{"formula": "La4Ag5Au", "sg": "Amm2, #38", "xc": "DFT-PBEsol", "formation energy [eV atom⁻¹]": -0.3}
{"formula": "LaNi4Si", "sg": "Cmmm", "xc": "DFT-PBEsol", "formation energy [eV atom⁻¹]": -0.6}
{"formula": "Ta6W5Mo", "sg": "Immm", "xc": "DFT-r2SCAN", "formation energy [eV atom⁻¹]": -0.1}
{"formula": "Sr2BiSbO2S3", "sg": "P-1, #2", "case": "P-1 ordering, 80% unlike pairs", "xc": "MACE-MPA-0 (machine-learned potential)", "formation energy [eV atom⁻¹]": -1.6}